{"formula": "ZrSn2GeO8", "sg": "I-4", "xc": "DFT (PBE)", "calculated density [g/cm^3]": 6.483, "mean distance to the closest neighbouring atom [angstrom]": 1.951, "lattice constant a [angstrom]": 5.037, "c-axis lattice parameter [angstrom]": 10.69, "mean bond length at the Zr site for 4-fold coordination [angstrom]": 2.091, "mean bond length at the Sn site for 4-fold coordination [angstrom]": 2.117}
{"formula": "NiSi", "sg": "Pmmn", "case": "(010) surface, 8.1 Å film", "xc": "r²SCAN+rVV10", "work function Φ [eV]": 5.01, "measured": "NiSi (Pnma): work function 4.82 eV"}
{"formula": "praseodymium (Pr)", "sg": "Fm-3m", "case": "(111) slab, slab thickness = 5.2 Å", "xc": "revPBE", "DOS within ~0.2 eV of EF [states/eV per atom]": 6.064, "spin polarisation of the electronic states near the Fermi level [%]": 77.62, "highest spin magnetic moment among all atomic sites [Bohr magnetons]": 2.236}
{"formula": "ordered Cd0.5Zn0.5S", "sg": "P3m1", "case": "(11-20) slab, slab thickness = 7.9 Å", "xc": "HSE06@PBE", "CBM depth below vacuum [eV]": 3.66}
{"formula": "TaTi2SnSe8", "sg": "P2/m", "case": "neutral Li_{i} defect, supercell of 24 atoms", "xc": "PBE+D3(BJ)", "maximum host-atom displacement Δr_max [angstrom]": 0.189}
{"formula": "PbCdTe2", "sg": "Pmn21", "xc": "PET-OMAD-S (machine-learned potential)", "remark": "doubtful: it relaxed to a cell whose proportions differ from the given one's by over 8%", "ΔHf [eV atom⁻¹]": -0.30}
{"formula": "Hf5Zr3C2N6", "sg": "Pm", "xc": "DFT (r2SCAN)", "V/N [Å^3/atom]": 12.0}
{"formula": "MgTa2O6", "sg": "P42/mnm", "case": "(001) surface, 4.6 Å film", "xc": "DFT (PBEsol)", "mean distance to the closest neighbouring atom [angstrom]": 1.873, "slab thickness d between the centres of the outermost atoms [angstrom]": 4.078, "minimum interatomic distance [angstrom]": 1.821}